First-principles data

## O adsorbed on Nb(110), oxygen coverage of 1.6 nm⁻², most stable position
RPBE on rescaled rev-vdW-DF2 geometries results
remark: the same calculation in rev-vdW-DF2 missed its lab check on pure metals
ΔE_O = E(O*) − E(*) − [E(H₂O, gas) − E(H₂, gas)]: -2.14 eV

## AlZr₃ (Pm3̄m, No. 221), after r2SCAN structural relaxation
PBEsol results
ρ₀λ product (constant mean free path approximation): 14.7 ×10⁻¹⁶ Ω m²

## (110)-oriented silicon with hydrogen surface termination outside the reaction site, band of the antisymmetric Si-H stretch of SiH3 bonded to Si (2 modes per cell) at the reacting site before the step Si2H5* → SiH* + SiH4(g) (at two bonded surface atoms (Si-Si2H5 and Si-H)), 1.3 nm² surface cell
r2SCAN+rVV10 results
intensity-weighted centroid of the harmonic frequencies: 2219 1/cm
band position with Morse anharmonic correction: 2142 1/cm
harmonic vibrational frequency upon H-to-D isotopic substitution: 1603 1/cm

## Si substituting for one Ir atom 2.2 Å beneath the stepped Ir(211) surface
rev-vdW-DF2 results
remark: this method missed its lab check on pure metals
E_sub (Si replacing Ir, solid Si and Ir as references): -0.73 eV
solute segregation energy (zero at the corresponding site 4.6 Å deep, negative where this site is more stable): -0.55 eV

## thermal ALD of NiSi on Ni/Si-terminated NiSi(111) from Ni(dmap)2, then SiH2Cl2, doses: 10 Pa for 2 s then 100 Pa for 10 s, with 5 s purges, dmap: 1-dimethylamino-2-propoxide
a mean-field microkinetic model on optB88-vdW//rev-vdW-DF2 (worse than guessing on published processes) results
remark: this model missed its lab check; the precursor already loosens a ligand as it lands; the model has no sink for the precursor's carbon, so any that stays limits growth; saturation is unsure, as dense layers rebuild the surface; no growth of NiSi, with solid C favoured; that may be false, as this functional puts deposition too far uphill
net Ni atom uptake per ALD cycle at 300 °C: 0.00 atoms/nm²
net Si atom uptake per ALD cycle at 300 °C: 0.00 atoms/nm²

## amorphous InGaZnO4, O atom (bonded to 1 In, 1 Ga and 1 Zn; 3.04 Å from the defect) at an O vacancy (charge 0; the missing O was bonded to 1 In, 1 Ga and 1 Zn; nearest metals Ga at 1.7 Å, Zn at 1.8 Å, In at 2.4 Å, Zn at 3.2 Å and In at 3.4 Å)
LAK on r2SCAN geometries results
remark: such values missed their lab check; a learned potential made the glass; the sign means little, as η is near 1
¹⁷O quadrupolar coupling constant C_Q: -5.04 MHz

## zincblende AlSb, S substitutional on Sb
G₀W₀@r2SCAN + r2SCAN+rVV10 relaxation energies results
remark: spin-orbit coupling matters here, and is left out; not converged with the cell's size; not checked against measurements
(0/+1) level relative to the valence band maximum: 1.62 eV
experimental value: AlSb (zinc-blende, F-43m): defect level below the conduction band = 146.5 meV (single crystal, for S, 10 K, donor, substitutional on Sb site; optical transition plus effective-mass 2P± binding energy, infrared absorption)

## gaseous Co(CO)2⁺, triplet, cation of: dicarbonylcobalt
ωB97X-D3(BJ) results
centre-to-ligand Co–C distance: 1.951 Å
C-Co-C bond angle: 180 °

## *AlCl₂ → *AlCl + *Cl over W(110)
harmonic transition-state theory on r2SCAN+rVV10//rev-vdW-DF2 results
remark: the same calculation in rev-vdW-DF2 missed its lab check on barriers
base-10 logarithm of the per-site reverse rate constant in s⁻¹ at 300 °C and unit coverages: 6.0

## neighbouring O_B + V_N pair in unsupported monolayer h-BN
rev-vdW-DF2 results
lowest-energy charge state for a mid-gap Fermi level: 0.00 e

## zincblende SiC, Fe substitutional on C, charge-neutral defect, Fe relaxed from the lattice site to an interstitial-like position next to a vacancy
PBEsol results
remark: from a small supercell, whose images affect the defect strongly; rough, as a distortion around the defect is nearly unstable
on-site force constant of Fe along the softest direction: 9.7 eV/Å²
intermediate principal value of the onsite force-constant tensor Φii of the iron atom: 25.9 eV/Å²
on-site force constant of Fe along the stiffest direction: 25.9 eV/Å²

## the reaction CH2C(CH)N* → CHC(CH)N* + H* on Mo(111)
RPBE//rev-vdW-DF2 results
intrinsic activation energy of the surface step, from the adsorbed reactant: 0.92 eV

## a-SiO₂ (4.1 OH/nm²), reaction O-[C5H13O2Si]* + HfI4 → O-HfI3* + [C5H13O2Si]I at a full inhibitor layer of trimethoxy(propyl)silane (bound by Si(nPr)(OMe)3 + H* → SiC5H13O2* + CH4O; 2.8 per nm²), surface cell area 1.45 nm²
rev-vdW-DF2//r2SCAN+rVV10 results
remark: not checked against measurements; one patch of a glass that a learned potential made; the separated products may be too high; the slab has a lower form
reaction energy to the fully separated products, referenced to the separated reactants: 0.05 eV

## reaction TiCl₃(NH₃)(g) → TiCl₃(g) + NH₃(g)
ωB97M-V//ωB97X-D3(BJ) results
remark: not checked against measurements
bond strength (BDE, 0 K): 1.29 eV

## bare ruthenium(0001), (cyclopentadienyl)tris(dimethylamido)hafnium adsorbed on a full inhibitor layer of pivalic acid (bound by tBuCOOH → C5H9O2* + ½ H2; 3.8 per nm²), surface cell area 1.57 nm²
transition-state theory on r2SCAN+rVV10 results
remark: not checked against measurements; with estimated vibrations
log10 of the first-order rate constant for molecular desorption in s⁻¹ at 150 °C: 12.8

## aqueous scission of the silicon–oxygen bond in SiF₃-OSiF₃ (a molecular model for SiO₂) by HF in the presence of H₃O⁺, 3 more waters included explicitly, 1 mol dm⁻³ etchant with its components already associated, proceeds associatively
PBE0-D3(BJ)/SMD//B3LYP-D4 results
remark: this method missed its lab check
ΔG of the product complex vs. separated reactants (25 °C): 37.1 kJ mol⁻¹

## GaN:Sc (41.7 cat%), layered hexagonal structure with the layers fixed flat, film constrained in plane to the (0001) net of the wurtzite phase, equibiaxial strain -2%, alloy modeled by one Ga₂₈Sc₂₀N₄₈ SQS
LDA results
remark: not checked against measurements
energy relative to the wurtzite film: 378.5 meV per formula unit

## CH₃-covered Ni-terminated δ-Ni₂Si(100), indexed with b < a < c, supercell area of 1.05 nm²
optB88-vdW//rev-vdW-DF2 results
remark: not checked against measurements; the surface itself rearranges
E_ads per adsorbate at 11.5 nm⁻² (average, negative = bound): -1.43 eV

## hydroxylated monoclinic ZrO₂(1̄11) with 4.5 bridging OH nm⁻², reaction [C4H10O3P]H* + HfCl4 → [C4H10O3P]HfCl3* + HCl at a full inhibitor layer of butylphosphonic acid (bound by BuPO3H2 + OH* → PC4H10O3* + H2O; 4.5 per nm²), cell footprint 1.33 nm², gas pressure set to 10 Pa
transition-state theory on rev-vdW-DF2//r2SCAN+rVV10 results
remark: not checked against measurements; a chelated product may be lower; an unconfirmed saddle; the reference layer relaxed to a lower form; with estimated vibrations
log10(r_net / s⁻¹) per site at 150 °C, competing reactions neglected: -4.5
log10(r_net / s⁻¹) per site at 250 °C, competing reactions neglected: -3.7
log10(r_net / s⁻¹) per site at 350 °C, competing reactions neglected: -3.1

## the reactant complex of the gas-phase abstraction Rh(acac)(cod) + OH → Rh(CH3C(O)CHC(CH2)O)(cod) + H2O, doublet; acac: acetylacetonate, cod: 1,5-cyclooctadiene
ωB97M-V//ωB97X-D3(BJ) results
remark: not checked against measurements
ΔH(298 K) relative to separated reactants: -139.0 kJ mol⁻¹

## anatase TiO₂, Cu substitutional on Ti, charge +1, spin 2, about Cs symmetry, nucleus: Ti with 6 O at 1.84 to 2.28 Å, 3.32 Å from the atom with the most spin
DD-PBE0 on HSE06 geometries results
remark: hardly checked against measurements for such a metal; a lower, rearranged state exists
isotropic hyperfine parameter a for ⁴⁷Ti: 1.61 MHz
anisotropic HFCC b(⁴⁷Ti) in A∥ = A_iso + 2b: 0.07 MHz

## cluster of 4 Ti atoms on a single layer of 1T-HfS₂, most favorable adsorption geometry found, cluster unreacted with the surface
PBEsol results
remark: the same calculation in r2SCAN+rVV10 missed its lab check
binding energy per atom relative to isolated adatoms (positive = bound): -0.30 eV
dissociation energy for loss of one atom as an isolated adatom: -1.04 eV
ΔE per atom relative to bulk metal: 0.79 eV
Eb = (E_slab + n E_atom − E_cluster/slab)/n: 5.03 eV
energy required to break up into separate 2- and 2-atom clusters on the surface: -0.90 eV

## the gas-phase reaction NbF5(thf) → NbF5 + THF, thf: tetrahydrofuran
a collision-limit estimate on PBE0-D3(BJ) results
remark: not checked against measurements
upper limit of log10 k∞ (k∞ in s⁻¹) at 200 °C: 7.3
upper limit of log10 k∞ (k∞ in s⁻¹) at 300 °C: 9.2
upper limit of log10 k∞ (k∞ in s⁻¹) at 400 °C: 10.5

## an isolated pair of neutral Sc and Rh atoms, lowest electronic state found, relative to the separate atoms
scalar-relativistic MP2 results
remark: not checked against measurements; far from CCSD(T), as second order isn't enough
interatomic potential energy U(r) at r = 1.3 Å: 16.35 eV
interatomic potential energy U(r) at r = 1.4 Å: 5.997 eV
interatomic potential energy U(r) at r = 1.5 Å: -0.244 eV
interatomic potential energy U(r) at r = 1.6 Å: -3.791 eV
interatomic potential energy U(r) at r = 1.8 Å: -6.456 eV